Computed values

low-density a-InGaZnO4 model with ρ = 5.24 g·cm⁻³, O atom (neighbours Zn at 1.87 Å (which has 3 O), Zn at 1.98 Å (4 O), Zn at 2.08 Å (4 O), In at 2.20 Å (3 O); 2.55 Å from the defect) at an O vacancy (charge 0; the missing O was bonded to 3 In and 1 Zn; nearest metals In at 1.5 Å, In at 2.0 Å, Zn at 2.8 Å, In at 2.8 Å and In at 3.3 Å)
functional: r2SCAN with half a core hole
remark: such values missed their lab check; a learned potential made the glass
shift in the O K-edge absorption threshold with respect to the same atom without the defect: 0.07 eV
change in oxygen K-edge X-ray absorption centroid energy from that of the same atom without the defect: -0.11 eV

TiHNCl on N/Ti-terminated TiN(100)
functional: rev-vdW-DF2
remark: this method missed its lab check
E_form using solid Ti and HCl, NH3 and H2 gases as references: -2.70 eV

coherent interface of W(001) with TiN(001), coincidence-site match of 1:1 surface cells, θ = 0°, TiN strain 5.9%, 5.9%
functional: r2SCAN+rVV10
remark: the same calculation in r2SCAN missed its lab check; an idealized interface; the partner is strained, as a thick film wouldn't be; a lower structure may exist
interfacial work of adhesion: 6.16 J/m^2

ordered Hf0.5Zr0.5O2 in P-1, no. 2, P(Hf), alloy with ordered site occupancies
functional: DD-RSH-CAM
remark: this method missed its lab check
transition level (-1/+1) above Ev: 4.04 eV
transition level (-1/+1) below Ec: 2.47 eV

solid Hf(C9H27Si4)(NMe2)3 (C9H27Si4 has SMILES C[Si](C)(C)[Si-]([Si](C)(C)C)[Si](C)(C)C), molecular solid, space group: R3c, formula units per primitive cell: 2
functional: r2SCAN-D4//rev-vdW-DF2
remark: the same calculation in rev-vdW-DF2 missed its lab check on differences between like compounds
ΔE_sub (static, no vibrations): 120.7 kJ/mol
ΔH_sub(298 K): 117.5 kJ/mol
change in D4 dispersion energy on sublimation (static, gas minus crystal): 83.5 kJ/mol

gas-phase reaction ZnH(iBu) → ZnH2 + Me2C=CH2
functional: PBE0-D3(BJ)
transition-state imaginary wavenumber (magnitude): 791 cm^-1
r‡(C···H), breaking: 1.680 Å
r‡(Zn···C), breaking: 2.077 Å
transition-state Zn-H bond length (bond being formed): 1.658 Å

transition state in the aqueous cleavage of the Sn-O bond of Sn(OH)3-OSn(OH)3 (a cluster model of SnO2) by OH⁻, 2 further explicit waters, etchant at 1 mol/L, hydrolysis; at this point: Sn-O breaks
functional: B3LYP-D4/C-PCM
tin–oxygen separation along the bond to the leaving group: 3.054 Å
magnitude of the unstable-mode frequency: 80 cm^-1

HNEtMe adsorbed on Si(100)-(2×1), with one OH and one H on each dimer, and every OH on the same side of the row, adsorbed without dissociation, 0.85/nm²
functional: r2SCAN+rVV10
Q_Bader(adsorbate), net: 0.10 e
adsorption-induced change in vacuum level, ΔE_vac: -0.39 eV

gaseous GeMe2(OMe)2, name: dimethoxydimethylgermane
functional: PBE0-D3(BJ)//ωB97X-D3(BJ)
remark: not checked against measurements
vertical ionisation energy (VIE): 9.39 eV
adiabatic ionisation potential (AIP): 8.85 eV

the gas-phase dissociative electron attachment e⁻ + TeMe(SMe) → Te(SMe) + CH3⁻
functional: r2SCAN-D4//ωB97X-D3(BJ)
remark: not checked against measurements
minimum energy thermochemically required for the reaction at 0 K: 2.02 eV

gas-phase dissociative ionization e⁻ + TaCl4(dmae) → TaCl4 + dmae⁺ (rearranged) + 2 e⁻, dmae: 2-dimethylaminoethoxo
functional: PBE0-D3(BJ)//ωB97X-D3(BJ)
remark: not checked against measurements
minimum energy thermochemically required for the reaction at 0 K: 9.75 eV

dehydrated amorphous SiO2 with strained, exposed Si sites and 1.4 free OH/nm², surface Si atom (bonded to 3 O, and to Cl of the adsorbate; 1.5 Å below the adsorbate-free surface's top heavy atom) beside reacted Si2Cl6 (split into Cl5Si2 (on O) and Cl (on Si)), at a coverage of 0.69/nm²
functional: r2SCAN+rVV10
remark: one small patch, and a learned potential made the glass; the surface is metastable, as it has a lower form; other products may be lower
shortest Si-O bond distance: 1.61 Å
longest Si–O bond length: 1.62 Å
r(Si_surf–Cl_ads): 2.03 Å

outward N diffusion at Ru(10-10), 1.4 × 10¹⁴ N atoms/cm², migration from the most favorable site 2.15–4.3 Å deep to the most favorable one no deeper than 2.15 Å
functional: r2SCAN+rVV10 on rescaled rev-vdW-DF2 geometries
overall classical barrier height (ZPE excluded): 1.30 eV

HF2⁻-mediated Sn–O bond scission in the SnO2 model cluster Sn(OH)3-OSn(OH)3 in water, 1 further explicit water, etchant at 1 mol/L, a path on which the metal first binds the new group
functional: PBE0-D3(BJ)/SMD//B3LYP-D4
remark: this method missed its lab check; includes the metal's uptake of water; the metal may hold too few waters; with so few waters the separated reactants lie too high, so the etchant seems too reactive; forms with a further bridge, which can be much lower, were left out
Gibbs free energy of the third intermediate (bond intact, new non-water ligand on the metal) relative to the separated reactants at 25 °C: -101.2 kJ/mol
Gibbs free energy of the fourth transition state (Sn-O bond cleavage) relative to the separated reactants at 25 °C: -58.1 kJ/mol
Gibbs free energy of the product complex relative to the separated reactants at 25 °C: -64.7 kJ/mol

beta-Si3N4, O(N)-V(N) associate, charge -1, spin 1/2, on the N site with 3 Si at a mean 1.73 Å and the N site with 3 Si at a mean 1.74 Å, about Cs symmetry, nucleus: Si with 2 N at 1.90 to 1.91 Å and 2 Si at 2.33 Å, with the most spin
functional: PBEsol on HSE06 geometries
Voronoi atomic spin population ρ: 0.559 electrons

4H-SiC (P63mc) with Ga on 2.78% of the C sites (1.3×10²¹ cm⁻³), periodic array of neutral dopants, site beside 4 Si (hexagonal), at the undoped r2SCAN lattice, a competing form, moved to the site beside 4 Si (quasi-cubic), site symmetry 3m
functional: r²SCAN
remark: not checked against measurements
excess energy over the preferred structure with the dopant on a site of 3m symmetry: 0.00 eV
average bond length around Ga: 2.156 Å
min. NN distance of Ga: 2.134 Å
longest Ga nearest-neighbor bond length: 2.163 Å
off-centre displacement of gallium: 0.06 Å
magnetic moment per impurity atom: 0.77 Bohr magnetons

gas-phase dissociation AlH2(SMe) → AlH2 + SMe
functional: PBE0-D3(BJ)//ωB97X-D3(BJ)
remark: not checked against measurements
bond dissociation energy at 0 K: 3.76 eV

gas-phase reaction WF6 + SiH(OSiH3)3 → W(Si(OSiH3)3)F5 + HF, second reactant: a molecular model of a hydride; surface modeled: silica
functional: PW6B95-D3(BJ)//ωB97X-D3(BJ)
remark: not checked against measurements
enthalpy barrier at 298 K with respect to the free reactants on the singlet potential energy surface: 200.3 kJ/mol

polar dissociation of an isolated VOCl3 molecule to VOCl2⁺ and Cl⁻ by electron impact
functional: ωB97M-V//ωB97X-D3(BJ)
remark: not checked against measurements
minimum energy thermochemically required for the reaction at 0 K: 9.55 eV

Y3Ag3Ga8 in Immm, no. 71, r²SCAN geometry, a < b < c setting
functional: r2SCAN + Boltzmann transport with a constant mean free path
remark: not checked against measurements
Δρ⊥/ρ0 (orbital, averaged over three axes, Bλ = 100 T·nm): 4.0 %
Δρ⊥/ρ0 (orbital, averaged over three axes, Bλ = 1000 T·nm): 81 %
three-axis-averaged longitudinal orbital magnetoresistance at Bλ = 100 T·nm: 1.9 %
three-axis-averaged longitudinal orbital magnetoresistance at Bλ = 1000 T·nm: 29 %

amorphous Ga-Zn oxide (Ga:Zn = 2:1), O atom (bonded to 2 Ga and 2 Zn; 3.87 Å from the defect) at an O vacancy holding one H (charge +1; as H on metal; the missing O was bonded to 3 Ga; nearest metals Ga at 1.8 Å, Ga at 2.0 Å, Ga at 2.3 Å, Zn at 3.2 Å and Ga at 3.3 Å)
functional: r²SCAN
remark: such values missed their lab check; a learned potential made the glass; the sign means little, as η is near 1
¹⁷O quadrupole coupling constant (C_Q): -2.33 MHz
quadrupolar asymmetry: 0.93

Be + Sb system (two neutral atoms in free space), lowest state found, E(AB) − E(A) − E(B)
functional: scalar-relativistic MP2
remark: not checked against measurements
interaction energy at a separation of 0.9 Å: 66.69 eV
interaction energy at a separation of 1 Å: 44.19 eV
interaction energy at a separation of 1.1 Å: 30.05 eV
interaction energy at a separation of 1.2 Å: 20.70 eV
interaction energy at a separation of 1.3 Å: 14.27 eV
interaction energy at a separation of 1.4 Å: 9.737 eV

amorphous ternary oxide containing indium and gallium in a mole ratio of 1 to 2, O atom (neighbours Ga at 1.80 Å (which has 4 O), Ga at 1.82 Å (3 O); 2.83 Å from the defect) at an O vacancy (charge +1; the missing O was bonded to 2 In and 2 Ga; nearest metals Ga at 1.7 Å, In at 2.0 Å, In at 2.4 Å, Ga at 2.5 Å and Ga at 3.4 Å)
functional: LAK on r2SCAN geometries
remark: not checked against measurements; a learned potential made the glass; this form is never the stable one in HSE06
A_iso(¹⁷O): -23.1 MHz
oxygen-17 principal hyperfine parameter A of smallest magnitude: -8.4 MHz
¹⁷O hyperfine tensor eigenvalue of second-largest magnitude: -9.0 MHz
¹⁷O hyperfine coupling Azz (largest-magnitude principal value): -52.0 MHz

amorphous Ga-Zn oxide (Ga:Zn = 5:1), Ga atom (neighbours O at 1.89, 1.93, 2.04 and 2.17 Å; H at 1.97 Å; nearest metal Ga at 2.72 Å; 1.76 Å from the defect) with the most spin in its sphere at an O vacancy holding one H (charge 0; as H on metal; the missing O was bonded to 2 Ga and 1 Zn; nearest metals Ga at 1.8 Å, Zn at 2.0 Å, Ga at 2.2 Å, Ga at 2.6 Å and Ga at 2.8 Å)
functional: LAK on r2SCAN geometries
remark: a learned potential made the glass; this form is never the stable one in HSE06
s-projected atomic spin population (PAW sphere): 0.099 electrons
p-orbital spin population in the atom's PAW sphere: 0.059 electrons
spin-up minus spin-down d occupation in the atom's PAW sphere: 0.008 electrons